Calculated properties

A zinc dopant on a mercury site (site 2 of 4) in Hg$_4$Cd$_3$STe$_6$ [P1] (1-in-8 replacement) was studied in DFT (LDA), where its calculated HOMO-LUMO energy gap ΔE$_{HL}$ equals 0.056 eV. Cd$_2$RbCsP$_2$(11$\bar{2}$0) surface [P$\bar{3}$m1] (6.6-Å-thick slab) was studied in DFT-PBEsol, where its electron affinity equals 3.03 eV. Co substituting for Pt (7-fold site) in SrPt3Si2 [P63/mmc] (1 in 18) was studied in DFT-r2SCAN, where its a-axis length equals 4.187 angstrom, its unit-cell parameter c equals 14.52 angstrom, its avg. dopant–NN distance (7 neighbors) equals 2.452 angstrom and its volumetric strain based on volume per atom equals -0.853 %. Within DFT-r2SCAN, orthorhombic perovskite ZnGeO$_3$(100) surface (10.1-Å-thick slab) is found to have an electron affinity of 4.73 eV.